Nb₂FeCa₂O₈ (C2/c)
functional: r2SCAN+U
conduction-band effective mass: 5.90 m0

Tm3AuO6 (P-1)
functional: r2SCAN meta-GGA
conduction-band effective mass: 2.10 m0

beta-cuprous tetrachloroaluminate
functional: r2SCAN+rVV10
conduction-band effective mass: 0.42 m0

AgLaCa₂S₄ (P2/m)
functional: r2SCAN meta-GGA
conduction-band effective mass: 0.59 m0

TaBa₂N₃ (Cmce)
functional: r2SCAN meta-GGA
conduction-band effective mass: 0.84 m0

GST-124 (R3m)
functional: r2SCAN+rVV10
conduction-band effective mass: 0.31 m0

kieserite-type MgSeO₄·H₂O (C2/c)
functional: r2SCAN meta-GGA
conduction-band effective mass: 0.56 m0

PdK₂Cl₄F₂ (I4/mmm)
functional: r2SCAN meta-GGA
conduction-band effective mass: 0.92 m0

PSI (P2₁2₁2₁)
functional: r2SCAN+rVV10
conduction-band effective mass: 2.10 m0

Mn₂LiKF₆ (R3)
functional: r2SCAN+U
conduction-band effective mass: 0.58 m0

GaPO₃S (P1)
functional: r2SCAN meta-GGA
conduction-band effective mass: 0.52 m0

SnBi₆Se₁₀ (R-3m)
functional: r2SCAN+rVV10
conduction-band effective mass: 0.21 m0

LuLi₃Br₆ (C2/c)
functional: r2SCAN+rVV10
conduction-band effective mass: 1.20 m0

C₁₃H₁₃BrN₂O₄ (P-1)
functional: r2SCAN+rVV10
conduction-band effective mass: 34.00 m0

Zn(HSeO₃)₂·2H₂O (P2₁/c)
functional: r2SCAN+rVV10
conduction-band effective mass: 2.20 m0

Cu₄AgF₇ (Imm2)
functional: r2SCAN meta-GGA
conduction-band effective mass: 8.80 m0